First-principles data

amorphous Al2O3 with 7.2 F per nm², surface F atom (bonded to 2 Al; 1.3 Å below the surface's top heavy atom; one of 2 alike) by HSE06 ΔSCF on r2SCAN+rVV10 geometries (remark: its lab check passed, but had no case like this; one small patch, and a learned potential made the glass; the surface is metastable, as it has a lower form) → fluorine 1s ionisation energy referred to the vacuum level and calibrated against one measured line 693.26 eV